scandium chromium indium carbide (ScCrInC) (space group P-6m2), lattice parameters set to ScNbInC values | DFT-PBEsol | mean distance to the nearest neighbour: 2.368 Å | mean distance from the Cr site to its 3 nearest neighbours: 2.040 Å
sodium tantalum nitride (NaTaN2) (space group R-3m), lattice parameters set to CuTaN2 values | DFT-r2SCAN | mean distance to the nearest neighbour: 1.974 Å | mean distance from the Na site to its 2 nearest neighbours: 1.948 Å
SnGe3C4 (space group P3m1), lattice parameters set to SnSi3C4 values | DFT-PBEsol | mean distance to the nearest neighbour: 1.929 Å | mean distance from the Ge site to its 4 nearest neighbours: 1.938 Å
BaSrHf2O6 (space group P4/mmm), on the lattice of BaSrTi2O6 | DFT-r2SCAN | mean distance to the nearest neighbour: 2.139 Å | mean distance from the Hf site to its 6 nearest neighbours: 1.982 Å
scheelite SrWO4 (space group I41/a), -4.5% biaxial strain in the (001) plane, other dimensions held | DFT-r2SCAN | mean distance to the nearest neighbour: 1.901 Å | shortest distance from W to its first shell of neighbours: 1.786 Å | longest distance from W to its first shell of neighbours: 1.786 Å
Li-Zn compound Li2Zn (space group R3m), lattice parameters set to Li2Ag values | DFT-PBE | mean distance to the nearest neighbour: 2.785 Å | mean distance from the Zn site to its 12 nearest neighbours: 2.876 Å
Au-Ag-In compound AuAg3In (space group R3m), +3% biaxial strain parallel to (0001), zero out-of-plane strain | DFT-PBEsol | mean distance to the nearest neighbour: 2.899 Å | shortest distance from In to its first shell of neighbours: 3.021 Å | longest distance from In to its first shell of neighbours: 3.060 Å
SrCaGaTaO6 (space group I-4), +3.6% biaxial strain parallel to (001), zero out-of-plane strain | DFT-r2SCAN | mean distance to the nearest neighbour: 2.116 Å | shortest distance from O to its first shell of neighbours: 1.970 Å | longest distance from O to its first shell of neighbours: 2.069 Å
Ni4SiGe3 (space group Pm), strained +3.6% in shear between [001] and [010] | DFT-r2SCAN | mean distance to the nearest neighbour: 2.310 Å | shortest distance from Ge to its first shell of neighbours: 2.320 Å | longest distance from Ge to its first shell of neighbours: 2.854 Å
CaF2-type NiSi2, strained +5.4% in shear between [001] and [110] | DFT-PBEsol | mean distance to the nearest neighbour: 2.304 Å | shortest distance from Si to its first shell of neighbours: 2.304 Å | longest distance from Si to its first shell of neighbours: 2.364 Å
VNbCN (space group R3m), on the lattice of TaNbCN | DFT-PBEsol | mean distance to the nearest neighbour: 2.157 Å | mean distance from the V site to its 6 nearest neighbours: 2.196 Å
hafnium titanium nitride (HfTiN) (space group Pmn21), +2.4% biaxial strain parallel to (010), zero out-of-plane strain | DFT-PBEsol | mean distance to the nearest neighbour: 2.155 Å | shortest distance from Hf to its first shell of neighbours: 2.221 Å | longest distance from Hf to its first shell of neighbours: 2.236 Å